Simulation summary

crystal  symmetry  system  lab value  theory  result
orthorhombic ordered Sn<sub>0.5</sub>Si<sub>0.5</sub>O<sub>2</sub>  Cmmm  -  -  revTPSS  min. optical phonon freq. at Γ (imag. as negative) 129.7 cm⁻¹
cubic SnCs<sub>2</sub>Br<sub>6</sub>  -  -  -  DFT (PBEsol)  min. optical phonon freq. at Γ (imag. as negative) 30.24 cm⁻¹
Ta2O5  Cmmm  started as Cmmm  Ta2O5 (phase not stated): electronic permittivity = 4.84 (refractive index squared), refractive index = 2.24 (single crystal, at 514.5 nm)  DFT-LDA  min. optical phonon freq. at Γ (imag. as negative) 23.80 cm⁻¹; average ε<sub>∞</sub> 5.511; n<sub>avg</sub> (long-wavelength limit, mean over directions) 2.348
cubic intermetallic TaIr<sub>3</sub>  Pm-3m  lattice parameters set to HfIr<sub>3</sub> values  -  DFT (PBEsol)  min. optical phonon freq. at Γ (imag. as negative) 117.7 cm⁻¹
tetragonal intermetallic Pt<sub>6</sub>ZnIn  P4/mmm  -  -  MACE-MPA-0 (machine-learned potential)  min. optical phonon freq. at Γ (imag. as negative) 57.24 cm⁻¹
trigonal ordered Hf<sub>0.5</sub>Zr<sub>0.5</sub>Se<sub>2</sub>  P-3m1  -  -  PET-OMAD-S+D3(BJ) (machine-learned potential)  min. optical phonon freq. at Γ (imag. as negative) 35.66 cm⁻¹
trigonal ordered In<sub>0.5</sub>Al<sub>0.5</sub>N  P3m1  +1.6% biaxial strain in (0001), no Poisson relaxation  -  DFT (PBEsol)  min. optical phonon freq. at Γ (imag. as negative) 147.3 cm⁻¹
tetragonal Ag<sub>2</sub>KPS<sub>4</sub>  I-42m  (100) biaxial strain, ε = +3%  -  DFT (PBEsol)  min. optical phonon freq. at Γ (imag. as negative) 10.15 cm⁻¹; average ε<sub>∞</sub> 6.164; n<sub>avg</sub> (long-wavelength limit, mean over directions) 2.483